- amorphous Ga-Zn oxide (Ga:Zn = 1:2), O atom (bonded to 1 Ga and 3 Zn; 3.51 Å from the defect) at an O vacancy (charge +2; the missing O was bonded to 1 Ga and 3 Zn; nearest metals Zn at 2.3 Å, Zn at 2.8 Å, Zn at 3.3 Å, Zn at 3.3 Å and Zn at 3.6 Å): LAK on r2SCAN geometries (remark: such values missed their lab check; a learned potential made the glass; includes a lasting rearrangement of the glass) ¹⁷O NMR quadrupolar coupling parameter C_Q 2.84 MHz
- amorphous Ga-Zn oxide (Ga:Zn = 2:1), O atom (bonded to 2 Ga and 1 Zn; 2.79 Å from the defect) at interstitial H (charge -1; as a hydroxyl; nearest metals Ga at 2.5 Å, Zn at 2.5 Å, Zn at 2.5 Å, Ga at 3.0 Å and Ga at 3.0 Å): LAK on r2SCAN geometries (remark: such values missed their lab check; a learned potential made the glass; metals trap two of the electrons; includes a lasting rearrangement of the glass) ¹⁷O NMR quadrupolar coupling parameter C_Q 5.05 MHz